Calculated properties

[harmonic transition-state theory on RPBE//rev-vdW-DF2] reaction Cu(hfac)(cod)* → Cu(cyclo[CCH2CH2CHCHCH2CH2CH])(hfac)* + H* on Al-terminated θ-CuAl2(001), cod: 1,5-cyclooctadiene, hfac: hexafluoroacetylacetonate (remark: the surface itself rearranges; a lower path, on which other bonds change too, may exist; it probably has a faster way to split): base-10 logarithm of the per-site reverse rate constant in s⁻¹ at 300 °C and unit coverages = -1.5